Calculated properties

## antifluorite Ca$_{2}$Si
r²SCAN results
cell volume per atom: 30.5 Å3/atom

## rhombohedral MgFeHfVO$_{6}$ (#146)
r2SCAN+U results
cell volume per atom: 10.8 Å3/atom

## monoclinic Hf$_{2}$Te$_{5}$ (#11)
r2SCAN+rVV10 results
cell volume per atom: 30.2 Å3/atom

## hexagonal CaNiMoO$_{6}$ (#188)
r2SCAN+U results
cell volume per atom: 12.1 Å3/atom

## CaMgCoSnS₄ (P2₁/m)
r²SCAN results
cell volume per atom: 22.9 Å3/atom

## rhombohedral Nb$_{7}$C$_{2}$ (#166)
r²SCAN results
cell volume per atom: 15.6 Å3/atom

## Ag2CdGeO4 (P-1)
r²SCAN results
cell volume per atom: 13.3 Å3/atom

## trigonal Cu$_{3}$WSe$_{5}$ (#147)
r2SCAN+rVV10 results
cell volume per atom: 20.2 Å3/atom